Simulation summary

transition-state theory on r2SCAN+rVV10 (no better than guessing on published processes) run on bare TiN(100) versus amorphous SiO2 with 4.1 OH per nm², initial uptake of (cyclopentadienyl)indium after the inhibitor (dimethylamino)trimethylsilane (100 Pa; a layer with a one-molecule gap in each cell wherever it stays), precursor at 10 Pa (remark: this method missed its lab check on sticking probabilities; first steps on ideal surfaces, not a film's selectivity; one patch of a glass that a learned potential made; the limits are for a further step that takes 1 s or no time; the reference surface relaxed to a lower form; the slab has a lower form; this approach missed its lab check on selectivity; uptake on SiO2 may be too high; uptake on TiN(100) may be too low) finished: lower-bound log₁₀ uptake-rate ratio, TiN(100)/SiO2, at 150 °C = 4.9, lower-bound log₁₀ uptake-rate ratio, TiN(100)/SiO2, at 250 °C = 1.5, upper limit of the base-10 logarithm of the uptake rate on TiN(100) relative to SiO2 at 150 °C = 6.6, upper limit of the base-10 logarithm of the uptake rate on TiN(100) relative to SiO2 at 250 °C = 5.5